First-principles data

Task: estimate the r2SCAN-D4//ωB97X-D3(BJ) result for the dissociative (e,2e) reaction of gas-phase SnCl4(PH3) leading to neutral SnCl3(PH3) and the Cl⁺ ion (remark: not checked against measurements).
Answer: minimum energy thermochemically required for the reaction at 0 K 16.39 eV

Task: estimate the B2GP-PLYP-D3(BJ)//ωB97X-D3(BJ) result for the gas-phase dissociative ionization e⁻ + AuMe(PF3) → Au(PF3)⁺ + CH3 + 2 e⁻ (remark: not checked against measurements).
Answer: minimum energy thermochemically required for the reaction at 0 K 10.58 eV

Q: What does r2SCAN-D4//ωB97X-D3(BJ) give for the gas-phase dissociative electron attachment e⁻ + AsCl2 → AsCl + Cl⁻ (remark: not checked against measurements)?
A: The minimum energy thermochemically required for the reaction at 0 K is -0.33 eV.

Task: estimate the PBE0-D3(BJ)//ωB97X-D3(BJ) result for the gas-phase dissociative electron attachment e⁻ + SiEt2Cl → SiEt2⁻ + Cl (remark: not checked against measurements).
Answer: minimum energy thermochemically required for the reaction at 0 K 3.34 eV